| Compound | System | Theory | Remark | Result |
|---|---|---|---|---|
| partially Cl-substituted H–Si(111), one H per top Si atom before 5.2 H→Cl exchanges per nm² | one impact of a neutral 50 eV Ar atom, projectile launched perpendicular to the surface, aimed to miss chlorine at height 2.0 Å by 1.16 Å and silicon at depth 0.1 Å by 1.16 Å, 0 K substrate, negative depths lie above the highest host atom | r2SCAN molecular dynamics | the slab is thin for this impact; one trajectory, not a mean | projectile depth after 0.8 fs -5.49 Å; projectile depth after 5 fs -4.84 Å; projectile depth after 9.2 fs -4.19 Å; projectile depth after 13.5 fs -3.55 Å; projectile depth after 18.1 fs -2.91 Å; projectile depth after 19.1 fs -2.78 Å |
| clean (110)-oriented molybdenum surface | one impact of a neutral 25 eV H atom, incidence: normal, impact parameters: 0.87 Å (first-layer Mo) and 0.84 Å (Mo, 2.1 Å deep), slab temperature: 0 K, depth origin: topmost host atom, positive downward | r2SCAN molecular dynamics | the slab is thin for this impact; one trajectory, not a mean; leaves out the loss to the electrons, which may be larger | projectile depth after 5.6 fs 0.72 Å; projectile depth after 6.5 fs 1.16 Å; projectile depth after 17.6 fs 6.22 Å; projectile depth after 30.5 fs 2.83 Å; projectile depth after 43.9 fs 6.33 Å; projectile depth after 56 fs 10.07 Å |
| rearranged a-Si3N4 slab with NH2 and NH species | one impact of a neutral 25 eV O atom, normal incidence, impact parameters 1.12 Å to N (4.2 Å deep) and 0.41 Å to Si (5.2 Å deep), slab at 0 K, depth measured from the topmost host atom, positive inward | r2SCAN molecular dynamics | one trajectory, not a mean; a learned potential made the glass | projectile depth after 22.2 fs 2.89 Å; projectile depth after 25.7 fs 3.52 Å; projectile depth after 31.1 fs 4.28 Å; projectile depth after 37 fs 4.39 Å; projectile depth after 65.2 fs 4.81 Å; projectile depth after 123.9 fs 4.61 Å |